Computed values

Ag2MnGaSe4 in Ama2; r2SCAN meta-GGA; density of states within about 0.4 eV of the Fermi level: 0.385 states/eV per atom; spin polarisation near the Fermi level: 38.84 %; largest spin moment on one atom: 4.233 μB
InBi in P4/nmm, #129, (100)-plane biaxial strain: -3.6%; r2SCAN+D3(BJ) (remark: doubtful); mean Fermi velocity: 6.167 10⁵ m/s